DFT results

When ZnRu2MgSi2 [#115] is calculated with DFT (r2SCAN), the net magnetization is 0.00 μB per atom. When Nd11As12Se11 [#6] is calculated with DFT (r2SCAN) (remark: 4f moments left out), the net magnetization is 0.00 μB per atom. When Al3NbO4(PO4)2 [P-1] is calculated with DFT (r2SCAN), the net magnetization is 0.00 μB per atom. When MoNb2B6 [#191] is calculated with DFT (r2SCAN) (remark: the magnetic order is undecided), the net magnetization is 0.00 μB per atom. When Ti2CrO6 [#65] is calculated with DFT (r2SCAN) (remark: the magnetic order is undecided), the net magnetization is 0.22 μB per atom. When AlFe4Ti2SiH [#47] is calculated with DFT (PBEsol), the net magnetization is 0.00 μB per atom. We ran DFT (r2SCAN) on WTa4Sc7NaC9F6 [#1] and found that its net magnetization is 0.00 μB per atom. We ran r2SCAN+rVV10 on BeZn3Se4 [#121] and found that its net magnetization is 0.00 μB per atom.